Simulation summary

r2SCAN gives monoclinic LuFCl₂ [C2/c] (at 8 GPa) a lowest zone-center optical phonon frequency (negative if imaginary) of 94.52 1/cm, a direction-averaged optical dielectric constant of 3.520 and a n_avg (long-wavelength limit, mean over directions) of 1.876.
PBEsol predicts that rhombohedral GaTi₆O [R-3] has a lowest zone-center optical phonon frequency (negative if imaginary) of 101.5 1/cm, a phonon resistivity ρ_ph perpendicular to c at T = 300 K of 119.2 μΩ·cm, a phonon-limited electrical resistivity ρ_c at 300 K of 67.54 μΩ·cm, a dimensionless electron–phonon coupling λ_el-ph of 0.430 and an electron mean free path at 300 K of 2.035 nm.
MACE-MPA-0 (machine-learned potential) gives orthorhombic TiNbTa [Imma] a lowest zone-center optical phonon frequency (negative if imaginary) of 41.35 1/cm.
LDA predicts that cubic SnIrHfLi [F-43m] has a lowest zone-center optical phonon frequency (negative if imaginary) of 154.7 1/cm, a direction-averaged optical dielectric constant of 15.93, a n_avg (long-wavelength limit, mean over directions) of 3.992 and a n_e − n_o of 0.000.
PBEsol predicts that tetragonal Ta₂W₂Si₇Ge [I4mm] has a lowest zone-center optical phonon frequency (negative if imaginary) of 137.8 1/cm.
r2SCAN predicts that MgIn2S4 [I-42m] (on the lattice of MgIn2Se4) has a lowest zone-center optical phonon frequency (negative if imaginary) of 77.59 1/cm, a direction-averaged optical dielectric constant of 4.629 and a n_avg (long-wavelength limit, mean over directions) of 2.152.
PBEsol gives MgHg4Se4Te [I-4m2] (+2.4% biaxial strain in the (001) plane) a lowest zone-center optical phonon frequency (negative if imaginary) of 17.64 1/cm.
r2SCAN predicts that rhombohedral ScRbTe₂ [R-3m] (+0.5% uniaxial strain along [1-100]) has a lowest zone-center optical phonon frequency (negative if imaginary) of 67.54 1/cm, a direction-averaged optical dielectric constant of 6.870 and a n_avg (long-wavelength limit, mean over directions) of 2.621.